formula, system, method, remark, result
clean β-Si3N4(0001) surface, "etch step SOCl2(g) → Cl (on 1 Si) + SOCl (on 1 N and 1 Si) (SOCl2 breaking its S-Cl bond), 1.50 nm² cell", r²SCAN+rVV10, "the surface is metastable, as it has a lower form; charges from the smooth valence density", total QTAIM charge of the gas-derived atoms with the reaction products adsorbed -0.51 e
low-quartz SiO2 (0001) surface capped with F at 9.7 atoms per nm², "etch step (*O)2SiF2 + HCl(g) → (*O)SiClF2 + *OH (HCl breaking the Si-O back bond), 1.44 nm² cell", r²SCAN+rVV10, charges from the smooth valence density, combined Bader charge at the saddle point of the atoms originally in the gas phase -0.02 e; total QTAIM charge of the gas-derived atoms with the reaction products adsorbed -0.03 e
bare (0001) surface of α-Al2O3, "etch step PF3(g) → F (on 1 Al) + PF2 (on 1 Al and 1 O) (PF3 breaking its P-F bond), 1.37 nm² cell", r²SCAN+rVV10, charges from the smooth valence density, combined Bader charge at the saddle point of the atoms originally in the gas phase -0.20 e; total QTAIM charge of the gas-derived atoms with the reaction products adsorbed -0.16 e